When rhombohedral perovskite LaCuO3 (partner: Au(111)) is calculated with a learned potential, on a structure that it relaxed and DFT didn't, the W_ad on Au(111) (MLIP energies and geometry, not DFT-relaxed) is 1.37 J m-2, the MLIP wetting ratio with Au(111) (MLIP-relaxed structure, no DFT relaxation) is 0.49 and the interface energy with Au(111) from a machine-learned potential (structure relaxed with that potential, not DFT) is 1.28 J m-2.